First-principles data

Task: estimate the harmonic transition-state theory on optB88-vdW//rev-vdW-DF2 result for the reaction IrCp(CO)2* → Ir(CO)2* + (Cp)* on Ir(211) precovered with 7.7 CO per nm² (1.82 nm² cell) (remark: the same calculation in rev-vdW-DF2 missed its lab check on clean surfaces' barriers; an adsorbate's ring lies on the surface, and has nearly left its metal; an adsorbed state may be short-lived; the saddle has no imaginary mode on a rigid slab; may be too fast, as any rise to the separated fragments isn't counted).
Answer: log10 k_f(200 °C) in s⁻¹ 12.2, log10 k_f(300 °C) in s⁻¹ 12.3 and log10 k_f(400 °C) in s⁻¹ 12.4

Q: What does harmonic transition-state theory on RPBE//rev-vdW-DF2 give for the reaction chd* → cyclo[CH2CHCHCHCHCH]* + H* on Mo(110) precovered with 1.7 PhEt per nm² (1.75 nm² cell, PhEt: ethylbenzene, chd: 1,3-cyclohexadiene) (remark: the layer rearranges into a higher form than its reference, and a lower one may exist; the search may have missed a lower arrangement of the layer; may be too fast, as any rise to the separated fragments isn't counted)?
A: The log10 k_f(200 °C) in s⁻¹ is 10.5, the log10 k_f(300 °C) in s⁻¹ is 11.0 and the log10 k_f(400 °C) in s⁻¹ is 11.4.

Q: What does harmonic transition-state theory on optB88-vdW//rev-vdW-DF2 give for the dissociation of Rh(acac)3* into Rh(acac)2* and acac* on Rh(211) with 11.2 preadsorbed B atoms per nm² (1.78 nm² cell, acac: acetylacetonate) (remark: the same calculation in rev-vdW-DF2 missed its lab check on clean surfaces' barriers; the surface itself rearranges; DFT didn't follow the whole path; may be too fast, as any rise to the separated fragments isn't counted)?
A: The log10 k_f(200 °C) in s⁻¹ is 1.3, the log10 k_f(300 °C) in s⁻¹ is 3.5 and the log10 k_f(400 °C) in s⁻¹ is 5.0.

Task: estimate the harmonic transition-state theory on optB88-vdW//rev-vdW-DF2 result for the reaction Ru(C2H5)Cp(CO)2* → Ru(C2H4)Cp(CO)2* + H* on Ru(10-15) precovered with 11.8 H per nm² (surface cell area 1.69 nm²) (remark: the same calculation in rev-vdW-DF2 missed its lab check on clean surfaces' barriers; the barrier may be too high, as the path starts above the reactants' lowest state; may be too fast, as any rise to the separated fragments isn't counted).
Answer: log10 k_f(200 °C) in s⁻¹ -1.8, log10 k_f(300 °C) in s⁻¹ 0.7, log10 k_f(400 °C) in s⁻¹ 2.4 and log10 γ (reaction probability per gas-phase collision with the surface, no blocking by the layer, 300 °C) -2.1

Task: estimate the harmonic transition-state theory on rev-vdW-DF2 result for the reaction AlI3* → AlI2* + I* on Al/Ni-terminated NiAl(110) precovered with 2.4 dmap per nm² (1.64 nm² cell, dmap: 1-dimethylamino-2-propoxide) (remark: this method missed its lab check on clean surfaces' barriers; it may split as it lands; the layer has a lower arrangement that the search missed; the saddle has no imaginary mode on a rigid slab; may be too fast, as any rise to the separated fragments isn't counted).
Answer: log10 k_f(200 °C) in s⁻¹ 8.3, log10 k_f(300 °C) in s⁻¹ 9.0 and log10 k_f(400 °C) in s⁻¹ 9.5

Task: estimate the harmonic transition-state theory on rev-vdW-DF2 result for the Al(C2H5)F* fragmentation step giving AlF* + C2H5* on a RuAl(110) slab with an Al/Ru mixed termination (remark: this method missed its lab check on barriers).
Answer: log10 k_f(200 °C) in s⁻¹ 11.4, log10 k_f(300 °C) in s⁻¹ 11.5, log10 k_f(400 °C) in s⁻¹ 11.6 and log10 of the site-normalized backward rate constant in s⁻¹ at unit coverages, 300 °C 8.5

Q: What does harmonic transition-state theory on optB88-vdW//rev-vdW-DF2 give for the reaction Al(iPr-amd)Cl2* → AlCl2* + iPr-amd* on Al/Cu-terminated θ-CuAl2(101) (iPr-amd: N,N'-diisopropylacetamidinate) (remark: the same calculation in rev-vdW-DF2 missed its lab check on barriers)?
A: The log10 k_f(200 °C) in s⁻¹ is 1.7, the log10 k_f(300 °C) in s⁻¹ is 3.6, the log10 k_f(400 °C) in s⁻¹ is 5.0, the log10 of the site-normalized backward rate constant in s⁻¹ at unit coverages, 300 °C is 4.1 and the log10 of the reaction probability per incident gas molecule at 300 °C is -5.6.

Task: estimate the harmonic transition-state theory on optB88-vdW//rev-vdW-DF2 result for the reaction ZrF4* + Al* → ZrF3* + AlF* on Al-terminated D023-ZrAl3(110) (remark: the same calculation in rev-vdW-DF2 missed its lab check on barriers; the saddle is only one stage's, and another may be higher; DFT didn't follow the whole path).
Answer: log10 k_fwd (s⁻¹ per site, unit coverages) at 200 °C -0.5, log10 k_fwd (s⁻¹ per site, unit coverages) at 300 °C 1.8, log10 k_fwd (s⁻¹ per site, unit coverages) at 400 °C 3.5 and log10 of the site-normalized backward rate constant in s⁻¹ at unit coverages, 300 °C 9.5

Task: estimate the harmonic transition-state theory on RPBE//rev-vdW-DF2 result for the reaction MoCl4* + H* → MoCl3* + HCl* on Si-terminated tetragonal MoSi2(112) precovered with 7.3 H per nm² (1.24 nm² cell) (remark: the barrier may be too high, as the path starts above the reactants' lowest state; the surface itself rearranges; the layer rearranges into a higher form than its reference, and a lower one may exist; the barrier may be too low, as DFT didn't follow the whole path; only an estimate, as no saddle converged; may be too fast, as any rise to the separated fragments isn't counted).
Answer: log10 k_fwd (s⁻¹ per site, unit coverages) at 200 °C -2.8, log10 k_fwd (s⁻¹ per site, unit coverages) at 300 °C 0.1 and log10 k_fwd (s⁻¹ per site, unit coverages) at 400 °C 2.1

Q: What does harmonic transition-state theory on rev-vdW-DF2 give for the elementary step *OH → *H + *O on the Hf/N-terminated (100) surface of HfN (remark: this method missed its lab check on barriers; the barrier may be too low, as DFT didn't follow the whole path)?
A: The log10 k_f(200 °C) in s⁻¹ is -3.1, the log10 k_f(300 °C) in s⁻¹ is -0.6, the log10 k_f(400 °C) in s⁻¹ is 1.2 and the log10 of the site-normalized backward rate constant in s⁻¹ at unit coverages, 300 °C is 1.0.